First-principles data

HISS gives an oxygen vacancy (V_O) in the vicinity of the β-Ga$_2$O$_3$(-201)/amorphous SiO$_2$ interface (1.4 Å into the amorphous SiO2 from interface 1, at a site bonded to 2 Si) (remark: one site in one model; not converged with the cell's size; the same calculation in HSE06 missed its lab check) an effective correlation energy U for defect charge q = +1 of -1.59 eV.

HSE06 (relaxed in HSE06) gives an interstitial O$_2$ in amorphous InGaZnO_x (In:Ga:Zn = 3:1:2) (at a site beside a void where it rests at charge 0 as a triplet O2 molecule, with O bonded to no metal, and O bonded to no metal) (remark: a learned potential made the glass; not checked against measurements, and a related check on crystals missed; one site in one model; includes a lasting rearrangement of the glass) an effective electron correlation energy (U) of 0.92 eV.

DFT-r2SCAN predicts that V_O defect in the interface region of a-Al$_2$O$_3$ on a-InGaZn$_4$O$_7$ (0.7 Å into the amorphous Al2O3 from interface 1, at a site bonded to 2 Al + 1 Zn) (remark: one site in one model; includes a wider rearrangement of the stack; not converged with the cell's size; a lower structure may be missing; the same calculation in HSE06 missed its lab check) has an effective correlation energy U for defect charge q = +1 of -1.39 eV.

DFT-HSE06 gives near-interface V_O for SiO$_2$ on the polar c-plane faces of 4H-SiC (0.7 Å into the amorphous SiO2 from interface 2, the C face, (000-1), of 4H-SiC against SiO2, at a site bonded to 1 C + 1 Si) (remark: one site in one model; this method missed its lab check) an effective correlation energy U for defect charge q = 0 of 4.63 eV.